Q: What does GGA-PBEsol give for CdHgS2 in P3m1?
A: The lowest optical phonon at the zone centre (negative if imaginary) is 31.48 cm⁻¹.

Task: estimate the PET-OMat-S (machine-learned potential) result for Sc3AlGaN5 in Cm.
Answer: lowest optical phonon at the zone centre (negative if imaginary) 73.14 cm⁻¹

Task: estimate the MACE-MPA-0 (machine-learned potential) result for Mg2Co3Fe3C2 in P-4m2.
Answer: lowest optical phonon at the zone centre (negative if imaginary) 94.57 cm⁻¹

Q: What does PET-OMat-S (machine-learned potential) give for TiCrO3 in R3c?
A: The lowest optical phonon at the zone centre (negative if imaginary) is -420.2 cm⁻¹.

Task: estimate the GGA-PBE result for beta-nickel monoaluminide (biaxially strained by -0.5% in the (001) plane).
Answer: lowest optical phonon at the zone centre (negative if imaginary) 290.5 cm⁻¹

Q: What does GGA-PBEsol give for ordered Sn0.5Si0.5O2 in Cmmm (+1% equibiaxial strain in (010), other strain components zero)?
A: The lowest optical phonon at the zone centre (negative if imaginary) is 151.8 cm⁻¹.

Q: What does MACE-MPA-0 (machine-learned potential) give for ordered Ba0.5Sr0.5SnSe3 in Imm2?
A: The lowest optical phonon at the zone centre (negative if imaginary) is -46.25 cm⁻¹.

Task: estimate the GFN1-xTB (tight binding) result for B5N2P3 in Imm2.
Answer: lowest optical phonon at the zone centre (negative if imaginary) 234.6 cm⁻¹

Task: estimate the vdW-DF-cx result for 1T-titanium diselenide (biaxially strained by -1% in the (0001) plane).
Answer: lowest optical phonon at the zone centre (negative if imaginary) 140.5 cm⁻¹

Task: estimate the WC result for PZO in P4mm.
Answer: lowest optical phonon at the zone centre (negative if imaginary) -40.30 cm⁻¹

Q: What does MACE-MPA-0 (machine-learned potential) give for MgAg2SiTe4 in I-4?
A: The lowest optical phonon at the zone centre (negative if imaginary) is 29.86 cm⁻¹.

Task: estimate the GGA-PBE result for Al2CS in R3m (biaxially strained by -1% in the (0001) plane).
Answer: lowest optical phonon at the zone centre (negative if imaginary) 145.8 cm⁻¹, mean electronic relative permittivity 7.009 and long-wavelength refractive index (mean over directions) 2.647

Experiment gives CsH2PO4 (P21/m) a refractive index of 1.524 (at 589 nm, greatest principal value, optical microscopy).
Task: estimate the GGA-PBEsol result for cesium dihydrogen phosphate in P21.
Answer: lowest optical phonon at the zone centre (negative if imaginary) 36.72 cm⁻¹, mean electronic relative permittivity 2.450 and long-wavelength refractive index (mean over directions) 1.565

Task: estimate the GGA-PBEsol result for ordered Mg0.5Cd0.25Zn0.25S in Cm.
Answer: lowest optical phonon at the zone centre (negative if imaginary) 54.85 cm⁻¹

Q: What does PET-OMAD-S (machine-learned potential) give for Na3PAs2I2 in Fmm2?
A: The lowest optical phonon at the zone centre (negative if imaginary) is 36.47 cm⁻¹.

Task: estimate the Stillinger-Weber (force field) result for ordered Cd0.375Hg0.375Zn0.25Se in Cmm2 (biaxially strained by +2.4% in the (001) plane).
Answer: lowest optical phonon at the zone centre (negative if imaginary) 52.20 cm⁻¹